When CoPd2O6 [P-31m] is calculated with HSE, the calculated layer band gap is 2.96 eV.